DFT results

a-In-Ga-O (cation ratio In:Ga = 3:1), In atom (bonded to 5 O; 3.56 Å from the defect) at an O vacancy holding one H (charge -1; as H on metal; the missing O was bonded to 3 In and 1 Ga; nearest metals In at 2.0 Å, Ga at 2.1 Å, In at 2.5 Å, In at 3.3 Å and In at 3.6 Å) / DFT (r2SCAN) (remark: such values missed their lab check, which had only other elements; a learned potential made the glass; it may ionize in a larger cell; metals trap two of the electrons, and in HSE06 such forms are almost never as stable as charge +1; includes a lasting rearrangement of the glass) / QCC C_Q for In-115: 277 MHz / EFG asymmetry parameter η: 0.49
amorphous indium gallium zinc oxide with an atomic ratio of In:Ga:Zn = 1:3:2, In atom (bonded to 6 O; to 5 O without the defect; 2.66 Å from the defect) at interstitial H (charge -1; as a hydroxyl; nearest metals Ga at 2.4 Å, In at 2.7 Å, In at 2.8 Å, Ga at 3.1 Å and Zn at 3.4 Å) / LAK on r²SCAN geometries (remark: such values missed their lab check, which had only other elements; a learned potential made the glass; metals trap two of the electrons, and in HSE06 such forms are almost never as stable as charge +1) / QCC C_Q for In-115: -119 MHz
amorphous InGaZnO4, In atom (bonded to 6 O; 2.89 Å from the defect) at interstitial H (charge +1; as a hydroxyl; nearest metals Zn at 2.4 Å, In at 2.7 Å, In at 2.9 Å, Zn at 2.9 Å and In at 2.9 Å) / LAK on r²SCAN geometries (remark: such values missed their lab check, which had only other elements; a learned potential made the glass; includes a lasting rearrangement of the glass) / QCC C_Q for In-115: 186 MHz
amorphous indium gallium zinc oxide with an atomic ratio of In:Ga:Zn = 5:1:3, In atom (bonded to 5 O at 1.99 to 2.30 Å), pristine, quenched model 3 / HSE06 on r²SCAN geometries (remark: such values missed their lab check, which had only other elements; a learned potential made the glass) / QCC C_Q for In-115: 171 MHz
amorphous indium gallium zinc oxide with an atomic ratio of In:Ga:Zn = 3:1:2, In atom (bonded to 5 O; 2.76 Å from the defect) at an O vacancy holding one H (charge -1; as H on metal; the missing O was bonded to 3 In and 1 Zn; nearest metals Zn at 1.7 Å, In at 2.1 Å, In at 2.4 Å, In at 2.5 Å and In at 3.5 Å) / LAK on r²SCAN geometries (remark: such values missed their lab check, which had only other elements; a learned potential made the glass; it may ionize in a larger cell; metals trap two of the electrons, and in HSE06 such forms are almost never as stable as charge +1) / QCC C_Q for In-115: -234 MHz
amorphous indium gallium zinc oxide with an atomic ratio of In:Ga:Zn = 10:1:1, In atom (bonded to 6 O; to 5 O without the defect; 3.09 Å from the defect) at interstitial H (charge -1; as a hydroxyl; nearest metals Ga at 2.4 Å, In at 2.4 Å, Zn at 2.6 Å, In at 2.8 Å and In at 3.1 Å) / LAK on r²SCAN geometries (remark: such values missed their lab check, which had only other elements; a learned potential made the glass; metals trap two of the electrons, and in HSE06 such forms are almost never as stable as charge +1; includes a lasting rearrangement of the glass) / QCC C_Q for In-115: -171 MHz
a-In-Zn-O (cation ratio In:Zn = 1:1), In atom (neighbours O at 2.06, 2.10, 2.11, 2.14 and 2.17 Å; nearest metal Zn at 3.03 Å; 2.34 Å from the defect) at an O vacancy (charge +2; the missing O was bonded to 4 In; nearest metals In at 2.3 Å, In at 2.3 Å, In at 2.3 Å, In at 2.5 Å and In at 3.3 Å) / LAK on r²SCAN geometries (remark: such values missed their lab check, which had only other elements; a learned potential made the glass; the structure isn't a minimum in HSE06; includes a lasting rearrangement of the glass) / QCC C_Q for In-115: 208 MHz / EFG asymmetry parameter η: 0.42
amorphous indium gallium zinc oxide with an atomic ratio of In:Ga:Zn = 3:2:1, In atom (bonded to 5 O; 3.06 Å from the defect) at interstitial H (charge -1; as a hydroxyl; nearest metals Ga at 2.4 Å, In at 2.8 Å, In at 2.9 Å, In at 3.1 Å and Ga at 3.1 Å) / DFT (r2SCAN) (remark: such values missed their lab check, which had only other elements; a learned potential made the glass; metals trap two of the electrons, and in HSE06 such forms are almost never as stable as charge +1; includes a lasting rearrangement of the glass) / QCC C_Q for In-115: -187 MHz / EFG asymmetry parameter η: 0.54
amorphous indium gallium zinc oxide with an atomic ratio of In:Ga:Zn = 2:1:1, In atom (bonded to 6 O at 2.14 to 2.29 Å), pristine, quenched model 5 / HSE06 on r²SCAN geometries (remark: such values missed their lab check, which had only other elements; a learned potential made the glass; the sign means little, as η is near 1) / QCC C_Q for In-115: 97 MHz
amorphous indium gallium zinc oxide with an atomic ratio of In:Ga:Zn = 3:1:1, In atom (bonded to 5 O; 2.63 Å from the defect) at an O vacancy (charge +2; the missing O was bonded to 2 In and 1 Zn; nearest metals In at 2.6 Å, In at 2.6 Å, Zn at 2.9 Å, Ga at 3.1 Å and In at 3.5 Å) / LAK on r²SCAN geometries (remark: such values missed their lab check, which had only other elements; a learned potential made the glass; includes a lasting rearrangement of the glass) / QCC C_Q for In-115: 409 MHz
amorphous In-Ga-Zn oxide (In:Ga:Zn = 2:2:1), In atom (bonded to 6 O at 2.06 to 2.45 Å) (the lower in coupling of 2 such), defect-free, quenched sample 6 / HSE06 on r²SCAN geometries (remark: such values missed their lab check, which had only other elements; a learned potential made the glass) / QCC C_Q for In-115: -208 MHz
amorphous indium gallium zinc oxide with an atomic ratio of In:Ga:Zn = 4:2:3, In atom (bonded to 6 O at 2.11 to 2.37 Å), pristine, quenched model 3 / HSE06 on r²SCAN geometries (remark: such values missed their lab check, which had only other elements; a learned potential made the glass) / QCC C_Q for In-115: -172 MHz
amorphous indium gallium zinc oxide with an atomic ratio of In:Ga:Zn = 1:2:1, In atom (bonded to 7 O at 2.08 to 2.60 Å), pristine, quenched model 2 / HSE06 on r²SCAN geometries (remark: such values missed their lab check, which had only other elements; a learned potential made the glass) / QCC C_Q for In-115: 183 MHz
a-In-Ga-O (cation ratio In:Ga = 2:1), In atom (neighbours O at 2.06, 2.07, 2.15, 2.21 and 2.38 Å; nearest metal In at 3.19 Å; 2.61 Å from the defect) at an O vacancy (charge +2; the missing O was bonded to 3 In and 1 Ga; nearest metals Ga at 2.1 Å, In at 2.2 Å, In at 2.6 Å, In at 2.6 Å and Ga at 3.3 Å) / HSE06 on r²SCAN geometries (remark: such values missed their lab check, which had only other elements; a learned potential made the glass) / QCC C_Q for In-115: 387 MHz / EFG asymmetry parameter η: 0.30
amorphous In-Ga-Zn oxide (In:Ga:Zn = 2:3:1), In atom (bonded to 6 O at 2.06 to 2.31 Å), defect-free, quenched sample 2 / r²SCAN with semicore states (remark: such values missed their lab check, which had only other elements; a learned potential made the glass; the sign means little, as η is near 1) / QCC C_Q for In-115: -216 MHz
amorphous indium gallium zinc oxide with an atomic ratio of In:Ga:Zn = 4:1:1, In atom (bonded to 6 O; 3.75 Å from the defect) at an O vacancy (charge +2; the missing O was bonded to 3 In and 1 Ga; nearest metals In at 2.2 Å, In at 2.4 Å, Ga at 2.6 Å, In at 2.8 Å and In at 3.8 Å) / HSE06 on r²SCAN geometries (remark: such values missed their lab check, which had only other elements; a learned potential made the glass) / QCC C_Q for In-115: 278 MHz
a-In-Zn-O (cation ratio In:Zn = 2:1), In atom (bonded to 5 O at 2.01 to 2.26 Å), pristine, quenched model 2 / DFT (r2SCAN) (remark: such values missed their lab check, which had only other elements; a learned potential made the glass; the sign means little, as η is near 1) / QCC C_Q for In-115: -273 MHz / EFG asymmetry parameter η: 0.97
a-In-Zn-O (cation ratio In:Zn = 1:3), In atom (with a share of the trapped electrons; neighbours O at 2.05, 2.12, 2.14 and 2.41 Å; nearest metal Zn at 2.90 Å; 1.98 Å from the defect) at an O vacancy (charge 0; the missing O was bonded to 1 In and 3 Zn; nearest metals Zn at 1.7 Å, Zn at 1.8 Å, In at 2.0 Å, Zn at 2.4 Å and In at 3.3 Å) / DFT (r2SCAN) (remark: such values missed their lab check, which had only other elements; a learned potential made the glass) / QCC C_Q for In-115: 130 MHz / EFG asymmetry parameter η: 0.24
a-In-Ga-O (cation ratio In:Ga = 1:1), In atom (bonded to 6 O; 2.72 Å from the defect) at interstitial H (charge +1; as a hydroxyl; nearest metals Ga at 2.5 Å, Ga at 2.6 Å, In at 2.7 Å, In at 3.0 Å and In at 3.0 Å) / LAK on r²SCAN geometries (remark: such values missed their lab check, which had only other elements; a learned potential made the glass) / QCC C_Q for In-115: -103 MHz
amorphous indium gallium zinc oxide with an atomic ratio of In:Ga:Zn = 1:4:1, In atom (bonded to 6 O; 3.88 Å from the defect) at interstitial H (charge -1; as H on metal; nearest metals Ga at 1.6 Å, Ga at 2.2 Å, Ga at 3.2 Å, Ga at 3.3 Å and In at 3.4 Å) / DFT (r2SCAN) (remark: such values missed their lab check, which had only other elements; a learned potential made the glass; usually not the lowest form at this charge; includes a lasting rearrangement of the glass) / QCC C_Q for In-115: -272 MHz / EFG asymmetry parameter η: 0.49
amorphous indium gallium zinc oxide with an atomic ratio of In:Ga:Zn = 1:1:2, In atom (bonded to 5 O; to 6 O without the defect; 3.47 Å from the defect) at an O vacancy holding one H (charge +1; as H on metal; the missing O was bonded to 3 In and 1 Zn; nearest metals Zn at 1.9 Å, In at 2.2 Å, In at 2.3 Å, In at 2.7 Å and Zn at 3.6 Å) / HSE06 on r²SCAN geometries (remark: such values missed their lab check, which had only other elements; a learned potential made the glass; includes a lasting rearrangement of the glass) / QCC C_Q for In-115: -346 MHz
a-In-Zn-O (cation ratio In:Zn = 5:1), In atom (bonded to 5 O; 3.12 Å from the defect) at interstitial H (charge -1; as H on metal; nearest metals In at 2.0 Å, In at 2.0 Å, In at 2.7 Å, In at 3.1 Å and In at 3.2 Å) / HSE06 on r²SCAN geometries (remark: such values missed their lab check, which had only other elements; a learned potential made the glass; usually not the lowest form at this charge; includes a lasting rearrangement of the glass) / QCC C_Q for In-115: 179 MHz
amorphous indium gallium zinc oxide with an atomic ratio of In:Ga:Zn = 2:1:2, In atom (bonded to 5 O and 1 H; to 6 O without the defect; 1.88 Å from the defect) at an O vacancy holding two H (charge 0; as two H on metals; the missing O was bonded to 3 In and 1 Ga; nearest metals Ga at 1.9 Å, In at 2.3 Å, In at 2.6 Å, In at 2.6 Å and Ga at 3.3 Å) / LAK on r²SCAN geometries (remark: such values missed their lab check, which had only other elements; a learned potential made the glass) / QCC C_Q for In-115: -223 MHz
amorphous indium gallium zinc oxide with an atomic ratio of In:Ga:Zn = 1:1:4, In atom (bonded to 5 O; 3.71 Å from the defect) at interstitial H (charge +1; as a hydroxyl; nearest metals Ga at 2.5 Å, Zn at 2.5 Å, Zn at 2.6 Å, Zn at 2.7 Å and In at 2.8 Å) / LAK on r²SCAN geometries (remark: such values missed their lab check, which had only other elements; a learned potential made the glass) / QCC C_Q for In-115: 153 MHz